First-principles data

Task: estimate the PBEsol result for the (001) face of galena (PbS) (12.0 Å film).
Answer: electron affinity χ 3.3 eV
Experimentally, PbS (Fm-3m) has an electron affinity of 4.6 eV (300 K).

Task: estimate the PBEsol result for Ga3PAsSb (P3m1).
Answer: cell length a 4.059 Å and unit cell dimension c 9.969 Å

Task: estimate the vdW-DF-C09 result for trigonal Ga₂InP₂Sb (No. 156).
Answer: electronic density of states near the Fermi level (within about 0.4 eV) 0.152 states/eV per atom

Task: estimate the PBE result for a freestanding sheet of Cl₆Li₂Re.
Answer: electron affinity χ 5.3 eV

Task: estimate the r2SCAN result for monoclinic AlGaN₆Sc₃Y (No. 5).
Answer: enthalpy of formation -1.6 eV atom⁻¹

Task: estimate the SevenNet-0 (machine-learned potential) result for tetragonal AgTi (100) (No. 129) (7.1 Å film).
Answer: specific surface energy 1.4 J m⁻²

Q: What does HSE06@PBE give for the (100) surface of rutile HfO2 (P42/mnm) (9.7 Å film)?
A: The calculated bandgap energy is 6.0 eV.
When bulk HfO2 (phase not stated) is measured, the band gap is 5.65 eV (300 K).

Task: estimate the r2SCAN+rVV10 result for N substituting for O (site 1 of 4) in Y2TaNbO8 (C2) (1 in 16).
Answer: calculated maximum gap around the Fermi energy 2.441 eV and calculated gap between the highest occupied and lowest unoccupied levels 1.234 eV

Task: estimate the PBEsol result for substitutional Nb on the Te site (NbTe) in rhombohedral Li₂O₆TeZr (No. 146) (1 in 4) (remark: doubtful: it includes the strain energy of another functional's geometry).
Answer: substitution energy -5.3 eV

Q: What does HSE06 give for W2MoS4Se2 (P3m1)?
A: The calculated maximum gap around the Fermi energy is 1.318 eV and the calculated gap between the highest occupied and lowest unoccupied levels is 1.318 eV.

Task: estimate the PET-OMAD-S (machine-learned potential) result for hexagonal HfSn₂ (0001) (No. 180) (7.7 Å film).
Answer: specific surface energy 1.2 J m⁻²

Q: What does PBE give for cubic AlPdZn (110) (No. 216) (4.1 Å film) (remark: doubtful)?
A: The electronic density of states near the Fermi level (within about 0.2 eV) is 0.379 states/eV per atom.

Task: estimate the r2SCAN result for rhombohedral BGaP₂ (112̄0) (No. 160) (5.3 Å film).
Answer: specific surface energy 0.9 J m⁻²

Q: What does PBE give for the (100) surface of InBi (P4/nmm) (9.9 Å film) (remark: doubtful)?
A: The electronic density of states near the Fermi level (within about 0.2 eV) is 0.414 states/eV per atom.

Q: What does LDA give for cubic AgTi₃ (No. 221)?
A: The density of states at the Fermi level is 2.162 states/eV per atom and the avg. Fermi velocity vF is 1.579 10⁵ m/s.

Task: estimate the RPBE result for PdAuPb4 (I422).
Answer: atomic volume 27 Å³/atom

Task: estimate the EAM (force field) result for monoclinic Co₃Cu₂Ni (No. 12).
Answer: softest optical mode frequency at q = 0 (negative if unstable) 127.9 cm⁻¹

Q: What does PBEsol give for substitutional Ge on the Ga site (GeGa) in rhombohedral Ga₄Mn (No. 166) (1 in 24)?
A: The cell length a is 7.842 Å, the unit cell dimension c is 4.779 Å, the average distance from the impurity site to the 2 nearest atoms is 2.357 Å and the lattice volume change on a per-atom basis is 0.021 %.

Q: What does PBEsol give for the (010) surface of SiSn (Cm) (6.3 Å film, hydrogen-capped)?
A: The valence band maximum below the vacuum level is 4.7 eV.

Task: estimate the optB88-vdW result for the (010) surface of Ga2AlAs3 (Imm2) (18.1 Å film) (remark: doubtful: it includes the strain energy of another functional's geometry).
Answer: specific surface energy 0.7 J m⁻²

Task: estimate the r2SCAN result for substitutional Pt on the Pd site (PtPd) in orthorhombic PdTh (No. 62) (1 in 16).
Answer: electronic density of states near the Fermi level (within about 0.4 eV) 0.823 states/eV per atom

Task: estimate the revPBE+D3(BJ) result for a neutral Sn interstitial (Snᵢ) in monoclinic MgO₂Sn (No. 11) (32-atom cell, from the pure elements) (remark: doubtful: it includes the strain energy of another functional's geometry).
Answer: defect formation enthalpy ΔHf 1.6 eV

Q: What does PBE give for Si substituting for B in Na3BN2 (P21/c) (1 in 4)?
A: The cell length a is 5.848 Å, the cell parameter along the b axis is 8.209 Å, the unit cell dimension c is 8.098 Å, the average distance from the impurity site to the 2 nearest atoms is 1.650 Å and the lattice volume change on a per-atom basis is 5.945 %.

Task: estimate the PBEsol result for the (11-20) surface of LaAgZnAs2 (P3m1) (4.3 Å film).
Answer: specific surface energy 0.7 J m⁻²

Q: What does r2SCAN give for trigonal AsO₆PbSb (No. 149)?
A: The calculated bandgap energy is 2.4 eV.

Q: What does PBE+D3(BJ) give for a neutral N vacancy (VN) in α-INTi (No. 59) (24-atom cell) (remark: doubtful)?
A: The net magnetic moment of the simulation cell (spin only) is 0.099 Bohr magnetons and the largest single-site spin moment (m_max) is 0.014 Bohr magnetons.

Task: estimate the LDA result for orthorhombic Al₂As₅B₂In₄Sb₃ (No. 38).
Answer: enthalpy of formation 0.0 eV atom⁻¹

Q: What does PBEsol give for monoclinic CoGeNiSi (100) (No. 4) (4.6 Å film) (remark: doubtful: it includes the strain energy of another functional's geometry)?
A: The specific surface energy is 1.4 J m⁻².

Task: estimate the PBEsol result for MoWMn2Co4P4 (Pm).
Answer: electronic density of states near the Fermi level (within about 0.4 eV) 0.768 states/eV per atom, spin polarisation in the vicinity of the Fermi level 3.22 %, largest single-site spin moment (m_max) 2.583 Bohr magnetons and ΔH_mix relative to WMnCo₂P₂ (Pmn21) and MoMnCo₂P₂ (Pmn21) -0.521 meV per atom

Q: What does PBE give for the (100) surface of PbZnPF (P4/nmm) (7.9 Å film) (remark: doubtful: it includes the strain energy of another functional's geometry)?
A: The specific surface energy is 0.4 J m⁻².

Q: What does r2SCAN give for monoclinic N₃Nb₂Ta (010) (No. 8) (5.9 Å film)?
A: The electronic density of states near the Fermi level (within about 0.2 eV) is 0.587 states/eV per atom.

Task: estimate the PBE result for trigonal AsIn₃P₂ (No. 156).
Answer: cell length a 4.267 Å and unit cell dimension c 10.46 Å